Calculated properties

| Compound | Space group | Case | Functional | Result |
|---|---|---|---|---|
| In2B2As3Sb (010) surface | Cm, No. 8 | 5.6 Å thick | r²SCAN | average nearest-neighbor distance 2.239 Å; distance between the top and bottom atomic planes of the slab 4.628 Å; smallest interatomic separation 2.026 Å |
| Mg5Zn | R32 | (10-10) surface, 4.6 Å film | r²SCAN | average nearest-neighbor distance 2.871 Å; distance between the top and bottom atomic planes of the slab 3.467 Å; smallest interatomic separation 2.753 Å |
| sodium peroxide (010) surface | Immm, No. 71 | 19.4 Å thick | HSE | average nearest-neighbor distance 1.898 Å; distance between the top and bottom atomic planes of the slab 18.17 Å; smallest interatomic separation 1.493 Å |
| Lu2ZrO5 (001) surface | Cmcm, No. 63 | 16.1 Å thick | HSE | average nearest-neighbor distance 2.080 Å; distance between the top and bottom atomic planes of the slab 14.35 Å; smallest interatomic separation 1.948 Å |
| SrLa2 (10-10) surface | P-3m1, No. 164 | 9.8 Å thick | r²SCAN | average nearest-neighbor distance 3.638 Å; distance between the top and bottom atomic planes of the slab 8.076 Å; smallest interatomic separation 3.486 Å |
| BeZn3S2Se2 (11-20) surface | R3m, No. 160 | 7.6 Å thick | HSE | average nearest-neighbor distance 2.245 Å; distance between the top and bottom atomic planes of the slab 6.512 Å; smallest interatomic separation 2.006 Å |
| YGe3 | Cmcm | (110) surface, 3.9 Å film | r²SCAN | average nearest-neighbor distance 2.504 Å; distance between the top and bottom atomic planes of the slab 2.520 Å; smallest interatomic separation 2.423 Å |
| LiCrSe2 | - | (11-20)-oriented film, around 7 Å thick, {110} surface in the parent cubic setting, substitutional Na on the outermost Li sites | GGA-PBEsol | average nearest-neighbor distance 2.493 Å; z_max − z_min of the atomic positions 6.145 Å; separation between a replacement atom and the closest atom in the rest of the thin film 2.959 Å |
| Pt2GeSi2 | P21/m | (010) surface, 3.6 Å film | GGA-PBEsol | average nearest-neighbor distance 2.340 Å; distance between the top and bottom atomic planes of the slab 3.451 Å; smallest interatomic separation 2.295 Å |
| MgCdS2 | Pna21 | (010) surface, 4.1 Å film | HSE | average nearest-neighbor distance 2.391 Å; distance between the top and bottom atomic planes of the slab 2.419 Å; smallest interatomic separation 2.366 Å |
| AsSeCl | P3m1, No. 156 | free-standing 2D crystal, layer count 1 | r²SCAN+D3(BJ) | average nearest-neighbor distance 2.622 Å; z_max − z_min of the atomic positions 3.089 Å; cell parameter a 3.703 Å |
| silver gallium telluride (010) surface | P21/c, No. 14 | 8.2 Å thick | HSE | average nearest-neighbor distance 2.630 Å; distance between the top and bottom atomic planes of the slab 7.173 Å; smallest interatomic separation 2.512 Å |
| LaCu2 | - | (110)-oriented film, approximately 13 Å thick, with Ag on the outermost Cu sites | GGA-PBEsol | average nearest-neighbor distance 2.622 Å; z_max − z_min of the atomic positions 11.60 Å; separation between a replacement atom and the closest atom in the rest of the thin film 2.533 Å |
| Zr4NiCu | P4/mcc | (101) surface, 6.0 Å film | r²SCAN | average nearest-neighbor distance 2.628 Å; distance between the top and bottom atomic planes of the slab 4.615 Å; smallest interatomic separation 2.507 Å |
| NbSi (001) surface | P213, No. 198 | 10.0 Å thick | r²SCAN | average nearest-neighbor distance 2.594 Å; distance between the top and bottom atomic planes of the slab 8.188 Å; smallest interatomic separation 2.566 Å |
| SrCo2Sb2 | I4/mmm | (101) surface, 8.0 Å film | r²SCAN | average nearest-neighbor distance 2.631 Å; distance between the top and bottom atomic planes of the slab 7.911 Å; smallest interatomic separation 2.490 Å |
| Fe2Co2PtNi (10-10) surface | P-3m1, No. 164 | 10.5 Å thick | GGA-PBEsol | average nearest-neighbor distance 2.349 Å; distance between the top and bottom atomic planes of the slab 9.131 Å; smallest interatomic separation 2.232 Å |
| Mg2Pt3Pd8 (010) surface | P-1, No. 2 | 5.9 Å thick | r²SCAN | average nearest-neighbor distance 2.666 Å; distance between the top and bottom atomic planes of the slab 5.161 Å; smallest interatomic separation 2.637 Å |
| Sc2CuSe (001) surface | Cmcm, No. 63 | 11.6 Å thick | r²SCAN | average nearest-neighbor distance 2.629 Å; distance between the top and bottom atomic planes of the slab 9.963 Å; smallest interatomic separation 2.517 Å |
| AgPb2ClBr4 | C2/m | (100) surface, 17.8 Å film | GGA-PBEsol | average nearest-neighbor distance 2.803 Å; distance between the top and bottom atomic planes of the slab 17.71 Å; smallest interatomic separation 2.546 Å |
| GeSiN2O (010) surface | Cc, No. 9 | 5.6 Å thick | HSE | average nearest-neighbor distance 1.662 Å; distance between the top and bottom atomic planes of the slab 4.356 Å; smallest interatomic separation 1.607 Å |
| KBiO2 (100) surface | C2/c, No. 15 | 6.4 Å thick | HSE | average nearest-neighbor distance 2.187 Å; distance between the top and bottom atomic planes of the slab 5.055 Å; smallest interatomic separation 2.054 Å |
| tricopper silicide (0001) surface | P63/mmc, No. 194 | 10.2 Å thick | r²SCAN | average nearest-neighbor distance 2.524 Å; distance between the top and bottom atomic planes of the slab 8.344 Å; smallest interatomic separation 2.508 Å |
| BaMgAu2 | - | (11-20) film, about 14 Å thick (on the ordered crystal's own axes), with Pd for the outermost Au | GGA-PBEsol | average nearest-neighbor distance 2.839 Å; z_max − z_min of the atomic positions 11.84 Å; separation between a replacement atom and the closest atom in the rest of the thin film 2.602 Å |
| IrCo4Pt | P-3m1 | (11-20) surface, 7.8 Å film | GGA-PBEsol | average nearest-neighbor distance 2.395 Å; distance between the top and bottom atomic planes of the slab 6.697 Å; smallest interatomic separation 2.299 Å |
| CuIn (100) surface | I4/m, No. 87 | 9.4 Å thick | r²SCAN | average nearest-neighbor distance 2.588 Å; distance between the top and bottom atomic planes of the slab 8.129 Å; smallest interatomic separation 2.443 Å |
| Au3Ag2In (100) surface | Pmmn, No. 59 | 4.8 Å thick | r²SCAN | average nearest-neighbor distance 2.867 Å; distance between the top and bottom atomic planes of the slab 2.769 Å; smallest interatomic separation 2.849 Å |
| B2 LaAg (110) surface | - | 13.3 Å thick | r²SCAN | average nearest-neighbor distance 3.195 Å; distance between the top and bottom atomic planes of the slab 10.88 Å; smallest interatomic separation 3.151 Å |
| Au3In2Sn | - | (010) film, about 8 Å thick (on the ordered crystal's own axes), with Bi for the outermost In | GGA-PBEsol | average nearest-neighbor distance 2.762 Å; z_max − z_min of the atomic positions 6.288 Å; separation between a replacement atom and the closest atom in the rest of the thin film 2.788 Å |
| Pt5B2 (001) surface | C2/c, No. 15 | 11.4 Å thick | r²SCAN | average nearest-neighbor distance 2.086 Å; distance between the top and bottom atomic planes of the slab 10.19 Å; smallest interatomic separation 1.974 Å |
| Ir4Pt5 (100) surface | I4/mmm, No. 139 | 8.2 Å thick | r²SCAN | average nearest-neighbor distance 2.631 Å; distance between the top and bottom atomic planes of the slab 6.694 Å; smallest interatomic separation 2.521 Å |
| HfZrTiTe6 | Cm, No. 8 | free-standing 2D crystal, layer count 1 | r²SCAN+D3(BJ) | average nearest-neighbor distance 2.830 Å; z_max − z_min of the atomic positions 3.576 Å; cell parameter a 3.915 Å; cell length b 20.34 Å |